{"formula": "PdNiYGe₂", "sg": "I4̄m2, No. 119", "xc": "DFT (r2SCAN)", "elastic modulus c11 [GPa]": 187, "elastic modulus c12 [GPa]": 70.7, "elastic modulus c13 [GPa]": 107, "elastic modulus c33 [GPa]": 196, "elastic modulus c44 [GPa]": 52.0, "elastic modulus c66 [GPa]": 31.3}
{"formula": "Mg₂Ca₁₀Ba", "sg": "Fmmm, No. 69", "xc": "DFT (r2SCAN)", "modulus of the magnesium nuclear quadrupole coupling e²Qq/h [MHz]": 2.83, "highest-frequency Mg NQR line [MHz]": 0.823}